DFT results

Task: estimate the HSE result for Si5Ge4Sn (Imm2).
Answer: cell length a 3.981 Å, b 3.986 Å, c lattice constant 28.24 Å, crystallographic density Dx 4.074 g/cc, mean nearest-neighbour (NN) spacing 2.421 Å and shortest Ge nearest-neighbour distance 2.415 Å

Task: estimate the GGA-PBEsol result for Ru6CoNi3 (P4mm) (-3.6% biaxial strain in the (001) plane).
Answer: cell length a 2.504 Å, c lattice constant 18.82 Å, crystallographic density Dx 11.84 g/cc, mean nearest-neighbour (NN) spacing 2.504 Å, shortest Ni nearest-neighbour distance 2.504 Å and largest Ni–ligand distance in the first coordination shell 2.583 Å